First-principles data

Task: estimate the HSE06 on r2SCAN+rVV10 geometries result for polar orthorhombic (Pca21) Hf0.5Zr0.5O2 with Y on 6.25% of the cation sites and compensating vacancies on 1.56% of the O sites ((001) film at 0% biaxial strain, one quasi-random Hf15Zr15Y2O63 cell) (remark: not checked against measurements).
Answer: computed electronic band gap (counting any defect levels) 4.90 eV

Task: estimate the DFT-HSE06 result for interstitial Cu (Cuᵢ) in monoclinic hafnium oxide (No. 14) (most stable configuration of each charge state) (remark: the supercell may bias an open shell's anisotropy; not checked against measurements).
Answer: minimum principal component of the elastic dipole tensor, charge state +2, Fermi level at the valence band maximum (positive for expansion) 1.9 eV, intermediate principal value of the elastic dipole tensor (positive = expansive) for charge state +2, Fermi level at the VBM 10.2 eV and largest principal elastic dipole component, q = +2, Fermi level referenced to and set at the VBM (positive sign for lattice dilation) 14.4 eV

Task: estimate the LC-ωPBE-D3(BJ)/SMD//B3LYP-D4 with no outer waters result for the aqueous conversion of [Cu(H3SiO4)2(H2O)4] (octahedral, doublet, ligand bound by 2 O, protonated at O ×6) to [Cu(H3SiO4)2(H2O)2] (square planar, doublet, ligand bound by 2 O, protonated at O ×6) (balanced by liquid water; ligand, in any protonation state: silicate) (remark: not checked against measurements).
Answer: ΔG⦵ at 25 °C -23.9 kJ/mol

Q: What does r2SCAN+rVV10 give for one adsorbed Mo atom on an Au(100) substrate (remark: this method missed its lab check on metal adatoms; functionals disagree on its spin; one such structure, met by chance)?
A: The atomic adsorption energy with respect to the isolated atom, once incorporated into or reconstructing the surface is -3.845 eV.